HSE06 on r2SCAN geometries gives an In atom (with a share of the trapped electrons; neighbours O at 2.19, 2.21, 2.32, 2.36 and 2.38 Å; nearest metal In at 2.89 Å; 3.18 Å from the defect) at interstitial H (charge -1; as a hydroxyl; nearest metals In at 2.7 Å, In at 2.7 Å, In at 2.8 Å, In at 3.0 Å and In at 3.1 Å) in amorphous In2O3 (remark: such values missed their lab check, which had only other elements; a learned potential made the glass; it may ionize in a larger cell; metals trap two of the electrons, and in HSE06 such forms are almost never as stable as charge +1) a quadrupole coupling constant C_Q of ¹¹⁵In of -263 MHz and a quadrupolar asymmetry parameter η_Q of 0.56.
LAK on r2SCAN geometries predicts that an O atom (bonded to 1 Ga and 2 Zn; 2.72 Å from the defect) at an O vacancy holding one H (charge -1; as H on metal; the missing O was bonded to 4 Zn; nearest metals Zn at 1.7 Å, Zn at 2.1 Å, Zn at 2.2 Å, Zn at 2.7 Å and Ga at 3.1 Å) in gallium zinc oxide (amorphous, 1 Ga per 5 Zn) (remark: such values missed their lab check; a learned potential made the glass; it may ionize in a larger cell; metals trap two of the electrons, and in HSE06 such forms are almost never as stable as charge +1) has a nuclear quadrupole coupling constant C_Q of ¹⁷O of 4.16 MHz.
r²SCAN predicts that an In atom (bonded to 5 O; 2.56 Å from the defect) at an O vacancy (charge +2; the missing O was bonded to 3 In; nearest metals In at 1.9 Å, In at 2.2 Å, In at 2.6 Å, In at 3.5 Å and In at 3.7 Å) in amorphous mixed oxide of indium, gallium and zinc in the atomic proportions 10:1:1 (remark: not checked against measurements; a learned potential made the glass; the structure isn't a minimum in HSE06; includes a lasting rearrangement of the glass; without the cell's charged background, about 0.2 eV higher per unit of positive charge; with the core hole its sign may differ) has an initial-state In 1s core-level shift (CLS) from the mean In binding energy in the defect-free film of -0.08 eV and an initial-state contribution to the In 1s binding energy shift, referenced to the same atom with no defect present of 0.42 eV.
LAK on r2SCAN geometries predicts that an O atom (bonded to 2 Ga and 1 Zn; 3.78 Å from the defect) at an O vacancy holding one H (charge +1; as H on metal; the missing O was bonded to 3 Ga; nearest metals Ga at 1.7 Å, Ga at 1.9 Å, Ga at 2.0 Å, Zn at 3.5 Å and Zn at 3.5 Å) in amorphous mixed oxide of indium, gallium and zinc in the atomic proportions 1:3:2 (remark: such values missed their lab check; a learned potential made the glass) has a nuclear quadrupole coupling constant C_Q of ¹⁷O of 5.07 MHz.
r²SCAN gives Cu (Fm-3m) (under a constant hydrostatic pressure of 4 GPa, in tension along [100], other stresses relaxed, stress and strain counted from the hydrostatic state) a strain enthalpy at 1% tensile strain of 0.3 meV per atom, a strain enthalpy at 2.5% tensile strain of 2.1 meV per atom, a strain enthalpy at 5% tensile strain of 8.7 meV per atom and a strain enthalpy at 7.5% tensile strain of 20.1 meV per atom.
r2SCAN-D4//ωB97X-D3(BJ) predicts that the gas-phase dissociative electron attachment e⁻ + ScCp → Sc + Cp⁻ (remark: not checked against measurements) has a thermodynamic threshold (T = 0 K) of 2.26 eV.
r²SCAN predicts that a missing nitrogen atom (V_N) in w-AlN (charge -1) (remark: such values missed their lab check; the ground state's spin is unsure) has an initial-state N 1s core-level binding energy shift relative to the pristine crystal, averaged over 2 atoms at 3.0 Å from the defect center (lower value of 2 inequivalent site types at that distance) of -0.38 eV, an initial-state ΔE_B(N 1s) w.r.t. perfect crystal (avg. of 3 atoms at r = 3.0 Å from defect center, higher-valued of 2 site types at this r) of -0.28 eV, a N 1s binding energy shift relative to defect-free bulk in the initial-state approximation (single atom 3.1 Å from the defect centre) of -0.52 eV, an initial-state chemical shift of the nitrogen 1s binding energy with respect to the defect-free host, averaged over 2 atoms 3.2 Å from the defect centre (3rd of 3 environments at that distance in descending order of value) of -0.70 eV, an initial-state N 1s BE shift vs. pristine bulk (2-atom average, 3.2 Å from defect center, 2nd highest value of 3 site types there) of -0.59 eV and an initial-state ΔE_B(N 1s), defective minus perfect crystal, for a single atom 3.2 Å from the defect centre (highest signed value of 3 site types there) of -0.54 eV.
optB88-vdW//rev-vdW-DF2 predicts that hP12-WB2 (remark: not checked against measurements) has a harmonic-level free energy change on formation from the elements at 200 °C of -0.306 eV atom⁻¹, a harmonic-level free energy change on formation from the elements at 300 °C of -0.307 eV atom⁻¹ and a harmonic-level free energy change on formation from the elements at 400 °C of -0.308 eV atom⁻¹.
B3LYP-D4/C-PCM with no outer waters gives [SnF2(H2O)4]²⁺(aq) (octahedral, singlet) an O–H bond length of the H with the most positive partial charge of 0.978 Å, a ZPE of 277.0 kJ/mol and a CN(Sn) of 6.
harmonic transition-state theory on RPBE//rev-vdW-DF2 predicts that the dissociation step *CH3C(C)C → *CH3CC + *C on the (0001) facet of Ru has a decadic logarithm of the forward rate coefficient in s⁻¹ at 200 °C of 4.9, a decadic logarithm of the forward rate coefficient in s⁻¹ at 300 °C of 6.4, a decadic logarithm of the forward rate coefficient in s⁻¹ at 400 °C of 7.5 and a lg(k_rev/s⁻¹) at 300 °C, site-normalised, unit coverages of 3.6.
r2SCAN+rVV10 gives the GeH4/NiSi(010) adsorption system, bare substrate, Pnma axes with b < a and b < c (coverage 0.89 per nm², intact) (remark: partly dissociated, with a bond stretched by over 18%; the thin slab distorts; the surface is metastable, as it has a lower form; at best metastable, as a reacted form is lower in r2SCAN+rVV10) a sum of the net atomic Bader charges over the adsorbate of -0.09 e and an adsorbate-induced work-function shift, Δφ of -0.27 eV.
B3LYP-D4/C-PCM predicts that the fifth transition state in the aqueous cleavage of the Si-N bond of Si(OH)-NH at a corner of the cage Si4(NH)6, whose other corners bear H (a cluster model of silicon nitride) by water (helped by H3PO4) (3 further explicit waters, etchant at 1 mol/L, associative path; at this point: Si-O breaks) (remark: the vibrations don't confirm a saddle) has a Si–N(leaving group) distance of 2.022 Å and an unsigned wavenumber of the imaginary mode of 15 1/cm.